A loss peak (mostly the Ge-H stretch of GeH bonded to three Ge) in the infrared difference spectrum (after less before, reacting groups only, field normal to the surface, 20 cm-1 line width) of the step Ge-H* + MoO2Cl2 → Ge-MoO2Cl* + HCl on hydrogen-terminated germanium (111) with one hydrogen atom on every surface atom (slab model with a cell area of 1.2 nm²) was studied in r2SCAN+rVV10 (remark: the product may have lower forms), where its band position (harmonic approximation) equals 2049 cm-1. Within r2SCAN + Landauer transport, W substituting for Ti at the (131) twin boundary in C54 TiSi2 (1.37 solute atoms per nm², with a the shortest axis and c the longest) (remark: this method missed its lab check on pure metals' clean boundaries; the solute hardly binds there; the solute's site lies off the boundary plane; may not be converged) is found to have an excess specific resistance relative to the clean boundary of 0.27 fΩ m², an area-normalized resistance of 2.21 fΩ m², a mean electron reflectance of 57.9 % and a ballistic Landauer conductance per unit area of 0.2623 ×10¹⁵ S/m². one Cr atom adsorbed on a freestanding 1H-MoS2 monolayer bearing one upper-surface V_S, at 4% biaxial tension (transition state for permeation through the layer) was studied in r2SCAN+rVV10 (remark: the top is a crossing of two electronic states), where its sheet deformation energy equals 3.72 eV. Within PBEsol on HSE06 geometries, As on Ga's site in zinc-blende GaP (space group F-43m) (charge -1, spin 1/2, about C3v symmetry, nucleus: P with 4 Ga at 2.36 Å, 5.91 Å from the atom with the most spin, mean of 6 alike) (remark: a mean over unlike nuclei or directions; the isotropic part lacks core polarization; in a test radical the isotropic part was over 25% off the all-electron value) is found to have an isotropic ³¹P hyperfine coupling constant of 21.9 MHz and an axial hyperfine parameter b of phosphorus-31 (with A∥ = a + 2b) of 1.25 MHz. Within DFT-PBEsol, the band of the O-H stretch of weakly hydrogen-bonded OH bonded to Si (the lower in wavenumber of 2 such; one mode per cell) at the reacting site after the step O-SiMe3* + MoO2Cl2 → O-MoO2Cl* + SiMe3Cl (earlier: SiMe3(NMe2) binds at O-H and loses NMe2 as HNMe2) on alpha-cristobalite SiO2 (101) surface carrying 4.9 × 10¹⁴ single silanols/cm² (slab model with a cell area of 1.6 nm²) (remark: not checked against measurements; the product may have lower forms; rough, from few k-points) is found to have a per-cell infrared absorption intensity summed over x and y in the surface plane of 210 km/mol. gaseous GeF(OH)3 (name: fluorotrihydroxygermane) was studied in binary-encounter-Bethe (BEB) theory on G0W0 levels//ωB97X-D3(BJ) (remark: not checked against measurements), where its σ_ion (total, electron impact, 200 eV) equals 8.31 Å², its σ_ion (total, electron impact, 500 eV) equals 5.24 Å² and its σ_ion (total, electron impact, 1000 eV) equals 3.27 Å². Within ωB97M-V/SMD//B3LYP-D4, the aqueous cleavage of the Si-C bond of SiF3-C(SiH3)3 (a cluster model of SiC or SiCO) by F⁻ (3 further explicit waters, etchant at 1 mol/L, associative path) (remark: this method missed its lab check; no saddle was found, so a constrained structure stands in for it; in ωB97M-V/SMD it lies below a neighboring minimum, so is no barrier from that side) is found to have an activation free energy from the separated reactants to the first transition state (Si–F bond formation) at 25 °C of 36.9 kJ/mol. Within r2SCAN+rVV10, a Nb atom (bonded to 5 Cl, and to O of the surface) of intact adsorbed NbCl5 on (0001) face of ruthenium with 25% of its hcp hollows filled by oxygen in a 2×2 superstructure (adsorbate coverage of 0.99 per nm²) is found to have a length of the shortest niobium–chlorine bond of 2.32 Å, a largest bonded Nb–Cl distance of 2.66 Å, a Nb–O bond length to the surface of 2.04 Å and a z coordinate relative to the highest non-hydrogen atom of the slab without adsorbate of 1.6 Å. Within DFT-HSE06, the (Y_Zr + V_O) complex in monoclinic zirconia (lowest-energy structure taken separately for each charge) (remark: the supercell may bias an open shell's anisotropy; not checked against measurements) is found to have a hydrostatic strain-induced shift in formation energy for charge state q = 0 at ΔV/V = -1.5% of 74 meV, a hydrostatic strain-induced shift in formation energy for charge state q = 0 at ΔV/V = +1.5% of -73 meV, an E_form(ε_biax = -2%) − E_form(ε_biax = 0), (001) plane, q = 0 of 74 meV, an E_form(ε_biax = +2%) − E_form(ε_biax = 0), (001) plane, q = 0 of -120 meV, a formation energy change ΔE_form of the defect in charge state 0 (uniaxial stress ∥ [100], -1% strain) of 27 meV and a formation energy change ΔE_form of the defect in charge state 0 (uniaxial stress ∥ [100], +1% strain) of -30 meV. Within DD-RSH-CAM, the Pb_B defect in c-boron nitride (remark: not converged with the cell's size; this method missed its lab check on levels) is found to have a ZPL (h⁺ capture at q = 0) of 5.48 eV, a relaxation energy E_rel (hole capture, initial charge 0) of 0.60 eV, a mean phonon energy of the q → q + 1 hole-capture transition with q = 0 of 135 meV, a lower-bound estimate of the Huang–Rhys parameter S for hole trapping in charge state 0 of 4.5, a crossing-point barrier for nonradiative multiphonon hole capture by the center in charge state 0 of 9.94 eV and a luminescence peak if a centre of charge 0 captures a hole radiatively of 4.88 eV. Within r2SCAN+rVV10, a shorted capacitor of polar (Pca21) Hf0.5Zr0.5O2 (111) between Rh(111) electrodes (6 cation planes thick, ordered alloy, fcc Rh strained to fit the film, abrupt single-domain model, polarization counted from cubic fluorite, with 1/2 H added for each outermost cation at its top interface, polarized away from the top interface) (remark: not checked against measurements; includes any change in the interface's reconstruction) is found to have an energy of H addition to the stoichiometric interface, relative to H2 at 0 K, uncorrected of -0.25 eV per H added. the surface reaction CH3CH2I_ads → CH3CHI_ads + H_ads on Ir(111) with 2.9 × 10¹⁴ cm⁻² of preadsorbed PF3 (periodic surface cell of 1.03 square nanometres) was studied in optB88-vdW//rev-vdW-DF2 (remark: the same calculation in rev-vdW-DF2 missed its lab check on clean surfaces' barriers; further bonds break past the saddle), where its barrier height from the adsorbed reactant to the transition state equals 1.10 eV and its E_TS(covered) − E_TS(clean), both relative to the gas phase equals 0.06 eV.